Within r2SCAN, KRb3AuICl2 (Pm) is found to have a mass per unit volume of 3.607 g/cm3, an average distance from each atom to its closest neighbor of 3.323 angstrom, an a-axis length of 8.328 angstrom, a b of 4.790 angstrom, a c-axis length of 8.449 angstrom and a conventional unit cell angle β of 109.5 deg. Within PBEsol, Heusler ZrPd2Al (Fm-3m) (biaxial ε∥ = +3%, (001) plane) (remark: without LO-TO splitting) is found to have a highest Γ-point phonon frequency of 270 cm^-1. Within LDA, NaAg3ZrTe4 (P-43m) is found to have a ⟨ε∞⟩ of 6.764, a polarization-averaged long-wavelength refractive index of 2.601 and a birefringence (ne − no) of 0.000. LaLuCu2O2Se2 (P4mm) (biaxial ε∥ = +2%, (100) plane) was studied in MACE-MPA-0 (machine-learned potential), where its atomic volume equals 18.1 Å³/atom.